First-principles data

At the DFT-r2SCAN level, boron monoarsenide (F-43m, no. 216) (under equibiaxial tensile strain in the (100) plane, relaxed along the normal) shows a B-As bond length (most elongated bond) under a biaxial strain of 10% of 2.182 Å, a B-As bond length (most elongated bond) under a biaxial strain of 12% of 2.204 Å, a B-As bond length (most elongated bond) under a biaxial strain of 14% of 2.225 Å, a B-As bond length (most elongated bond) under a biaxial strain of 16% of 2.246 Å, a B-As bond length (most elongated bond) under a biaxial strain of 18% of 2.266 Å and a B-As bond length (most elongated bond) under a biaxial strain of 20% of 2.287 Å.